HfTaO4 (P4/mmm), (101) surface, 11.5 Å film | PW91 | workfunction 3.16 eV
MnP-type PtGe (Pnma), (100) surface, 8.6 Å film | LDA | workfunction 5.06 eV
B20 RhGe(001) slab, thickness t = 7.3 Å | PBEsol | workfunction 4.61 eV
In2GaSeS3 (P3m1), sheet, 1 layer | rev-vdW-DF2 (remark: doubtful) | workfunction 4.68 eV